Ru(0001)-(2×2) with 0.25 ML of O in hcp sites, surface Ru atom (bonded to 9 Ru, and to N of the adsorbate; 1.1 Å below the adsorbate-free surface's top heavy atom) beside intact adsorbed pyridine, θ = 0.99 nm⁻² by RPBE ΔSCF on r²SCAN+rVV10 geometries (remark: its lab check passed, but had no case like this) => ruthenium 3d5/2 electron binding energy below the Fermi level after calibration against a single experimental peak 279.71 eV, Ru 3d5/2 BE shift from the substrate signal -0.29 eV
elementary step SiIN(CH$_3$)$_2$* → SiN(CH$_3$)$_2$* + I* on Si-terminated MoSi$_2$(10-11) (hexagonal phase) by rev-vdW-DF2 (remark: this method missed its lab check; the saddle has no imaginary mode on a rigid slab) => activation energy (E$_a$) relative to the adsorbed reactant state 0.44 eV